compound, space group, system, method, result
MgNiSi3, I4mm, -, r²SCAN, average DOS within approximately ±0.4 eV of the Fermi level 0.313 states/eV per atom
B20 nickel monosilicide, -, "Au substitutional on Si (AuSi), 1-in-16 replacement", HSE06, average DOS within approximately ±0.4 eV of the Fermi level 0.218 states/eV per atom
Nb2V3Al, R-3m, "Hf substitutional on vanadium (Hf_V), 1-in-12 replacement", MGGAC, average DOS within approximately ±0.4 eV of the Fermi level 0.980 states/eV per atom
TaNb4Mo5, P4/mmm, -, BEEF-vdW, average DOS within approximately ±0.4 eV of the Fermi level 0.743 states/eV per atom
Y4Rh3Pd, P4/mmm, "Ni substitutional on Rh (NiRh) (site 3 of 3), 1-in-12 replacement", r²SCAN, average DOS within approximately ±0.4 eV of the Fermi level 0.509 states/eV per atom
Hf3Ge2, P4/mbm, "La substitutional on Hf (LaHf) (4-fold site), 1-in-18 replacement", mBEEF, average DOS within approximately ±0.4 eV of the Fermi level 0.647 states/eV per atom
FeNiSnO4, Imma, "neutral Fe vacancy (VFe), calculated in a cell of 28 atoms", optPBE-vdW, average DOS within approximately ±0.4 eV of the Fermi level 0.297 states/eV per atom; electron spin polarization in an energy window around E_F -86.41 %; total magnetization of the cell 5.999 μ_B; largest on-site spin moment 3.651 μ_B
NbMo3S4Se4, Pmm2, -, optB88-vdW, average DOS within approximately ±0.4 eV of the Fermi level 0.344 states/eV per atom
W2MoN3, P-6m2, "S substitutional on N (SN) (next to 6 W), 1-in-12 replacement", rVV10, average DOS within approximately ±0.4 eV of the Fermi level 0.535 states/eV per atom
Ti2GaN, P63/mmc, "Ag substituting for Ga, 1 in 8", r²SCAN, average DOS within approximately ±0.4 eV of the Fermi level 0.425 states/eV per atom
Ba5Sr5Mg2, C2/m, -, mBEEF, average DOS within approximately ±0.4 eV of the Fermi level 1.307 states/eV per atom
LaPt3Sb, I4mm, "neutral Pt vacancy (VPt) (9-fold site), calculated in a cell of 25 atoms", PBEsol, average DOS within approximately ±0.4 eV of the Fermi level 0.564 states/eV per atom